Computed values

When PbCdSSe (P3m1) is calculated with DFT-r2SCAN, the lowest ω_opt(Γ) (< 0 if imaginary) is 37.68 cm-1, the average lattice thermal conductivity at room temperature is 2.479 W/(m·K), the κ_lat ⊥ c at room temperature is 2.735 W/(m·K) and the directionally averaged lattice thermal conductivity at room temperature without isotope scattering is 2.499 W/(m·K).
We ran DFT-r2SCAN on Mg₄ZnCdS₆ (C2/m) (under 10 GPa pressure) and found that its lowest ω_opt(Γ) (< 0 if imaginary) is 86.93 cm-1, its average high-frequency dielectric constant is 5.791 and its orientationally averaged refractive index in the long-wavelength limit is 2.406.
When BaInSb (P3m1) is calculated with DFT-PBEsol, the lowest ω_opt(Γ) (< 0 if imaginary) is 91.09 cm-1.
We ran vdW-DF-C09 on IrIn₂ (Fm3̄m) and found that its lowest ω_opt(Γ) (< 0 if imaginary) is 149.1 cm-1.